Hg2AuRh3Y2 [No. 115], (113) face
functional: r2SCAN+rVV10
workfunction: 4.02 eV

Cu4MgY [No. 65], (100) face
functional: DFT-r2SCAN
workfunction: 3.66 eV

Mn3Si [Pm-3m], (221) surface
functional: DFT-r2SCAN
workfunction: 4.14 eV

RuGe2 [C2/m], (20-1) surface
functional: DFT-r2SCAN
workfunction: 4.86 eV